Simulation summary

Compound & Functional & Remark & Binding energy of the free neutral atom to the sheet (positive if bound) [eV] \\
\hline
Sb adatom on a freestanding 2H-WSe$_2$ monolayer & rev-vdW-DF2 & not checked against measurements & 0.30 \\
S adatom on a freestanding 2H-WS$_2$ monolayer & DFT-HSE06 & not checked against measurements & 1.52 \\
Cu adatom on a freestanding 2H-MoTe$_2$ monolayer & rev-vdW-DF2 & the same atoms are lower as another defect; not checked against measurements & 1.36 \\